Calculated properties

compound, space group, case, functional, remark, result
the reaction Ni(iPr-dad)2(g) + 6 Al(CH3)2Cl(g) → NiAl3(s) + 3 Al(CH3)Cl2(g) + 6 CH3CCH(g) + 3/2 C2H2(g) + 4 HCN(g) + 14 H2(g), -, "iPr-dad: 1,4-diisopropyl-1,4-diazabutadiene", ωB97M(2) with measured sublimation enthalpies and rev-vdW-DF2's formation energy of the solid, the same calculation in ωB97M-V missed its lab check, enthalpy of reaction at 298 K 22.19 eV
insertion channel of the gas-phase SiF2 + PtCl2(CO)2 reaction leading to Pt(SiClF2)Cl(CO)2, -, -, r²SCAN-D4//ωB97X-D3(BJ), the same calculation in ωB97M-V missed its lab check on activation energies; a lower saddle may exist, activation enthalpy ΔH‡ at 298 K for the singlet pathway from isolated reactants -27.4 kJ mol⁻¹
one Re atom on free-standing monolayer h-BN with a divacancy, -, at the transition state for passing through, r²SCAN+rVV10, -, "vertical distance from the sheet midplane 0.23 Å; Re Bader charge 1.07 e; Hirshfeld atomic spin moment, Re 2.37 Bohr magnetons; total spin moment M_tot 3 Bohr magnetons; shortest Re–N interatomic distance 1.96 Å; shortest Re–B interatomic distance 2.00 Å"
a shorted capacitor of tetragonal (P4mm) PbTiO3 (001) between Pt(001) electrodes, -, "9 cation planes thick, ending in PbO, fcc Pt strained to fit the film, abrupt single-domain model, planes counted from the interface that the polarization points away from", r²SCAN+rVV10, not checked against measurements, "polar cation–anion offset (out of plane, cation plane no. 7) 0.43 Å; polar cation–anion offset (out of plane, cation plane no. 8) 0.32 Å; polar cation–anion offset (out of plane, cation plane no. 9) 0.45 Å"
amorphous ZrO2 on an amorphous SiO2 substrate, -, model's 46 O atoms bonded to three Zr in the amorphous ZrO2 in a stack, PBEsol on HSE06 geometries, atoms' shifts narrowly missed their lab check; one small model of the interface, mean O 1s chemical shift (initial state) from the average binding energy in the bulk-like region of the amorphous ZrO2 -0.05 eV; lowest initial-state O 1s BE shift with respect to the average line position inside the a-ZrO2 -0.39 eV; maximum initial-state O 1s binding energy minus the corresponding average inside the amorphous ZrO2 0.39 eV
AlRu, Pm-3m, "Pd diffusion via vacancies, substitutional on the Ru site, paired with V_Ru", DFT-r2SCAN, -, Bader charge on Pd at the saddle point -1.55 e; magnetic moment of Pd at the transition state 0.0 Bohr magnetons; defect relaxation volume in the saddle-point configuration 3.2 Å³; minimum Pd-Al distance at the transition state 2.61 Å; minimum Pd-Ru distance at the transition state 2.89 Å
GaN, -, "complex of Fe incorporated on the Ga sublattice and a Ga monovacancy (Fe_Ga–V_Ga), charge -2, spin 3, about C1 symmetry, nucleus: Fe with 4 N at 1.84 to 2.00 Å, part of the defect and with the most spin", DFT-HSE06, "transition-metal guests' couplings missed their lab check; the orbital term is left out, and may be large", ⁵⁷Fe Fermi contact coupling -11.4 MHz; axial component T of the ⁵⁷Fe hyperfine tensor (A∥ = a_iso + 2T) -0.40 MHz
bare NiAl(110), -, "surface Ni atom (bonded to 6 Al and 4 Ni, and to Cl of the adsorbate; 0.2 Å below the adsorbate-free surface's top heavy atom; one of 2 alike) beside reacted GeCl4 (split into Cl3Ge (on Al and Ni) and Cl (on Al and Ni)), coverage 1.08 per nm²", PBEsol ΔSCF on r²SCAN+rVV10 geometries, "its lab check passed, but had no case like this; other products may be lower", "E_B(Ni 2p3/2) (E_F = 0, calibrated to one experimental line) 852.46 eV; Ni 2p3/2 relative binding energy (substrate line set to zero) -0.41 eV"